Computed values

ωB97M-V//ωB97X-D3(BJ) gives H⁺ fragment ion production via e⁻ + CF3CH2CHF2 → CHF2CHCF3 + H⁺ + 2e⁻ in the gas phase (parent molecule: 1,1,1,3,3-pentafluoropropane) a thermochemical threshold energy at 0 K of 17.89 eV.
rev-vdW-DF2 gives an ordered monolayer of the thiol C11H22S (R-SH → RS* + H*, R = undec-10-enyl, H* on a surface anion) on bare monoclinic HfO2(-111) (2.29 molecules per nm², 1 per cell) (remark: this kind of calculation missed its lab check; such tilts were far too large) a tilt of the tails from the surface normal of 68 degrees.
RPBE + transition-state theory with r²SCAN vibrations gives Al8Mo3 (C2/m) (stoichiometric crystal, cell with β = 101°) (remark: the same calculation in r2SCAN missed its lab check on diffusion in compounds; a lower path may exist) a Arrhenius activation energy at 300 °C of the net-transport (not tracer) diffusivity of whole formula units (along c) of 4.66 eV, a log10 of the net-transport (not tracer) diffusivity of whole formula units in cm²/s at 100 °C (along c) of -62.8, a log10 of the net-transport (not tracer) diffusivity of whole formula units in cm²/s at 300 °C (along c) of -40.9 and a log10 of the net-transport (not tracer) diffusivity of whole formula units in cm²/s at 400 °C (along c) of -34.8.
rev-vdW-DF2//r²SCAN+rVV10 gives the reaction CoCp(CO)2 → Co(C5H5)(CO)* + CO* (CoCp(CO)2 = dicarbonyl(cyclopentadienyl)cobalt) on bare W(110) (1.13 nm² cell) (remark: not checked against measurements) a reaction energy (from the separated reactants to the adsorbed products, with the surface annealed) of -4.77 eV.
rev-vdW-DF2 gives an ordered monolayer of the thiol C12H26S (R-SH → RS* + ½ H2, R = dodecyl) on bare (100) surface of TiN (3.74 × 10¹⁴ molecules/cm², 1 per cell) (remark: this kind of calculation missed its lab check; such tilts were far too large) a tilt of the tails from the surface normal of 53 degrees.
r²SCAN gives an O atom (bonded to 1 In and 3 Zn at 1.94 to 2.32 Å) in non-crystalline In–Ga–Zn oxide with [In]:[Ga]:[Zn] = 2:1:2 (melt-quench model no. 3, without defects) (remark: such values missed their lab check; a learned potential made the glass) a quadrupole coupling C_Q of ¹⁷O of -4.07 MHz and a field-gradient asymmetry η of 0.39.
transition-state theory on r²SCAN+rVV10 gives the reaction MoOCl3* + H2 → MoHOCl2* + HCl on O-MoOCl3*-bearing amorphous SiO2 surface with 4.1 OH per nm², made by O-H* + MoOCl4 → O-MoOCl3* + HCl (lateral cell area 1.45 nm², under 10 Pa of gas) (remark: not checked against measurements; one patch of a glass that a learned potential made; the slab has a lower form) a log10 of the rate constant of desorption of the gaseous product in s⁻¹ (250 °C) of 11.8 and a log10 of the reaction probability per collision (250 °C) of -15.0.
r²SCAN predicts that an interface-adjacent O vacancy in the SiO2/4H-SiC(11-20) heterostructure (2-coordinated site (all Si) in amorphous SiO2, 2.0 Å away from interface 1) (remark: one site in one model; the same calculation in HSE06 missed its lab check) has an effective correlation energy U (charge +1) of 0.10 eV.
r²SCAN predicts that the 180° domain wall on (100) in polar orthorhombic (Pca21) Zr0.75Hf0.25O2 (with the tetragonal pattern reversed and the polar layers in register, cations ordered with one Hf in each 12-atom cell) (remark: not checked against measurements; a lower form on the path isn't counted) has a wall energy of 264.7 mJ/m² and a barrier for the whole wall to move one step (with oxygen crossing the cation plane) of 43.9 mJ/m².
transition-state theory with Eckart tunneling on CCSD(T)//ωB97X-D3(BJ) predicts that the homogeneous gas reaction in which NbCl5 and AlH3 swap ligands to yield NbHCl4 and AlH2Cl (remark: not checked against measurements; in ωB97M-V at 300 °C it's limited by collisions, so only an upper bound; overstated, as the saddle lies below the reactants; its basis overbinds saddles with such heavy atoms, so the barrier is probably too low) has a log10 of the rate constant in cm³ molecule⁻¹ s⁻¹ (100 °C, high-pressure limit) of -9.4, a log10 of the rate constant in cm³ molecule⁻¹ s⁻¹ (200 °C, high-pressure limit) of -9.3, a log10 of the rate constant in cm³ molecule⁻¹ s⁻¹ (300 °C, high-pressure limit) of -9.3 and a log10 of the rate constant in cm³ molecule⁻¹ s⁻¹ (400 °C, high-pressure limit) of -9.2.
HSE06 on r²SCAN geometries predicts that Na in an interstitial site at the intrinsic (111) stacking fault in gallium(III) nitride (F-43m, #216) (charge state +1) (remark: not checked against measurements) has a segregation energy (on the lowest site in the fault, negative if bound, from the side of the polar fault on which the guest's energy is lower) of -0.830 eV.
LAK on r²SCAN geometries gives an In atom (bonded to 6 O; 2.74 Å from the defect) at interstitial H (charge +1; as a hydroxyl; nearest metals Zn at 2.5 Å, In at 2.5 Å, Ga at 2.5 Å, Zn at 2.6 Å and In at 2.7 Å) in non-crystalline In–Ga–Zn oxide with [In]:[Ga]:[Zn] = 1:3:2 (remark: such values missed their lab check, which had only other elements; a learned potential made the glass) a quadrupole coupling C_Q of ¹¹⁵In of -198 MHz.
r²SCAN predicts that O on N's site next to interstitial H in Si2N2O (Cmc21) (charge 0, C1 symmetry, local vibrational mode: the highest of 2, mainly a stretch of Si-H) has an isotope shift of the harmonic wavenumber (D in place of the defect's H) of -665.8 cm-1, a harmonic H/D wavenumber ratio (D in place of the defect's H) of 1.392 and an isotope shift of the harmonic wavenumber (³⁰Si in place of ²⁸Si at a Si 1.46 Å from the defect's H) of -2.3 cm-1.
r²SCAN predicts that an O atom (bonded to 2 In, 1 Ga and 1 Zn; 3.19 Å from the defect) at an O vacancy (charge 0; the missing O was bonded to 1 In and 3 Ga; nearest metals Ga at 1.8 Å, Ga at 2.3 Å, Ga at 2.3 Å, In at 2.4 Å and Ga at 3.6 Å) in amorphous InGaZnO4 (remark: such values missed their lab check; a learned potential made the glass; it may ionize in a larger cell) has a quadrupole coupling C_Q of ¹⁷O of 2.78 MHz and a field-gradient asymmetry η of 0.50.
r²SCAN gives a Ga atom (bonded to 4 O; 3.91 Å from the defect) at interstitial H (charge +1; as a hydroxyl; nearest metals Zn at 2.3 Å, Zn at 2.4 Å, In at 2.6 Å, In at 2.6 Å and In at 2.8 Å) in non-crystalline In–Ga–Zn oxide with [In]:[Ga]:[Zn] = 3:1:2 (remark: not checked against measurements; a learned potential made the glass; without the cell's charged background, about 0.2 eV higher per unit of positive charge; with the core hole its sign may differ) an initial-state Ga 1s binding-energy shift (relative to its element's mean in the defect-free film) of 0.45 eV and an initial-state Ga 1s binding-energy shift (relative to the same atom without the defect) of 0.09 eV.
r²SCAN gives migration of the helium interstitial in monoclinic zirconium oxide (path: the lowest for long-range travel within one plane, charge 0) (remark: not checked against measurements) a migration barrier at a hydrostatic volume change of -1.5% of 1.682 eV, a migration barrier at a hydrostatic volume change of +1.5% of 1.524 eV, a migration barrier at -2% biaxial strain in the (001) plane of 1.730 eV, a migration barrier at +2% biaxial strain in the (001) plane of 1.411 eV, a migration barrier at -1% strain under uniaxial stress along [100] of 1.659 eV and a migration barrier at +1% strain under uniaxial stress along [100] of 1.565 eV.